Calculated properties

At the DFT-r2SCAN level, Ba₂ZnCd in Imm2 shows a mean Fermi velocity of 3.923 10⁵ m/s.
At the DFT-r2SCAN level, LaCo₄B in P6/mmm (spin-restricted) shows a density of states within about 0.4 eV of the Fermi level of 1.341 states/eV per atom.
At the OFR2 level, MnCo₇ in Fm3̄m shows a net magnetic moment of 1.79 μB per atom.
At the DFT-PBEsol level, ZrTiGeSi₃ in C2 (+1.2% [001] uniaxial strain) shows a volume of 15.6 Å³ per atom.
At the r²SCAN50 level, In8P3Sb5 in Cm (Cm order with 46% unlike pairs) (remark: doubtful: it includes the strain energy of another functional's geometry) shows an energy relative to the Cm order with 54% unlike pairs of 17.53 meV/atom.
At the DFT-PBEsol level, LaMnGe in Pmmn (spin-parallel state) shows a lattice constant a of 4.053 Å, a lattice constant b of 4.065 Å, a lattice constant c of 7.455 Å, a density of 7.205 g/cm³ and a mean distance to the nearest neighbour of 2.658 Å.
According to r²SCAN+SOC, MgTiPd4 in Cmmm (on the lattice of MgTiAu4) has a density of states within about 0.2 eV of the Fermi level of 0.672 states/eV per atom.
According to MS-B86bl, RhNi₃ in Pmmn has a net magnetic moment of 0.79 μB per atom.